DFT results

crystal & space group & system & method & remark & result \\
\hline
Au3 Bi1 Sr2 & Fmmm, No. 69 & - & r²SCAN & - & lattice constant a 8.230 Å; lattice constant b 9.703 Å; lattice constant c 16.71 Å \\
Co5 Cu1 Ni1 & R3m, No. 160 & - & EAM (force field) & - & lowest optical phonon at the zone centre (negative if imaginary) 54.79 cm⁻¹ \\
Rh5 Ti6 V1 & Cmmm, No. 65 & (010)-oriented surface, 12.9 Å thick & r²SCAN & - & surface energy 2.0 J/m² \\
δ′-Ti2N & I41/amd & (101) surface, 7.4 Å film & r2SCAN+rVV10 & - & density of states within about 0.2 eV of the Fermi level 0.830 states/eV per atom \\
N1 Ni2 Sn2 Sr2 & C2/m, No. 12 & (010)-oriented surface, 6.2 Å thick & HSE06 & - & work function 3.5 eV \\
O6 Pt2 Sn1 & - & V$_{\mathrm{O}}^{0}$ (next to 1 Pt and 2 Sn) in a sheet, 27-atom simulation cell, with respect to the elemental phases & GAM & doubtful: it includes the strain energy of another functional's geometry & formation energy 2.6 eV \\
Ag5 Pt1 & P$\bar{6}$2m, No. 189 & (10$\bar{1}$0)-oriented surface, 12.8 Å thick & PBEsol & - & density of states within about 0.2 eV of the Fermi level 0.300 states/eV per atom \\
Cd1 Mg3 Se6 Zn2 & Cm, No. 8 & V$_{\mathrm{Mg}}^{0}$ (site 3 of 3), 36-atom simulation cell, with respect to the elemental phases & PBEsol+D3(BJ) & doubtful: it includes the strain energy of another functional's geometry & formation energy 5.2 eV \\
F6 Pd1 Rb2 & Fm$\bar{3}$m, No. 225 & (111)-oriented surface, 4.9 Å thick & HSE06 & - & electron affinity 3.7 eV \\
Ti2NbSn & Ama2 & (110) surface, 8.5 Å film & PET-OMat-S (machine-learned potential) & - & surface energy 1.6 J/m² \\
Cu1 Mn1 Ni2 & I4/mmm, No. 139 & (100)-oriented surface, 3.6 Å thick & r²SCAN & - & net magnetic moment 1.4 μB per atom \\
In3 Te2 & - & slab cut parallel to the (11$\bar{2}$0) plane, ca. 9 Å thick, outermost indium exchanged for scandium & HSE06 & - & electron affinity 3.5 eV \\
Ca5Ir3O12 & P-62m & Er substituting for Ca (6-fold site), 1 in 10 & PBEsol & doubtful & substitution energy -1.6 eV \\
Hf1 Mg1 O4 Zn1 & Imma, No. 74 & Mg$_{\mathrm{Hf}}^{0}$, 28-atom simulation cell, with respect to the elemental phases & r2SCAN+D3(BJ) & - & formation energy 7.6 eV \\
As1 Bi1 Sr1 & Cmcm, No. 63 & (001)-oriented surface, 6.5 Å thick & HSE06 & - & calculated band gap 0.0 eV \\
Ti8CN4 & R-3m & neutral Ar interstitial, 26-atom cell, from the pure elements & PBEsol & - & formation energy 7.1 eV \\
P1 Rb1 Zn1 & P6$_3$/mmc, No. 194 & - & HSE06 & - & calculated widest gap near the Fermi level 1.482 eV; calculated gap between filled and empty levels 1.482 eV \\
ordered Cs$_{0.8}$K$_{0.2}$Au & P4/mmm, No. 123 & (110)-oriented surface, 5.9 Å thick & PBEsol & - & electron affinity 2.1 eV \\
Pb4SnS5 & I4/m & (110) surface, 13.1 Å film & HSE06 & - & electron affinity 3.0 eV \\
Cd1 K2 S4 Sn1 & I$\bar{4}$, No. 82 & - & LDA & - & calculated smallest direct gap 1.769 eV \\
Cs1 K1 Na2 Se1 Te1 & Pm, No. 6 & - & r²SCAN & - & hole mass (harmonic mean over directions) 1.185 m_e; energy of mixing from CsKNa2Te2 and CsKNa2Se2 in the P21/m structure 10.23 meV/atom \\
Al2 Ga2 N3 P1 & R3m, No. 160 & (11$\bar{2}$0)-oriented surface, 8.2 Å thick & HSE06 & - & ionization potential 4.9 eV \\
L12 Ni$_3$Sn & Pm$\bar{3}$m, No. 221 & W$_{\mathrm{Ni}}$, 1 out of 24 & r2SCAN+rVV10 & - & density of states within about 0.4 eV of the Fermi level 0.710 states/eV per atom \\
Ba2MgAu4Zn3 & P-4m2 & neutral Ba vacancy, 30-atom cell, from the pure elements & r²SCAN & - & formation energy 3.0 eV \\